Ti₄C₃N [Pm-3m, No. 221] / r2SCAN / cell volume per atom 10.0 Å3/atom